First-principles data

[DFT-r2SCAN] substitutional Ga on an In site near the amorphous HfO2/amorphous In2O3 interface, in the amorphous In2O3, 3.1 Å away from interface 1 (remark: one site in one model; the glass itself may hold the carrier; the same calculation in HSE06 missed its lab check): transition level above valence band of amorphous In2O3 (+2/0) = 0.77 eV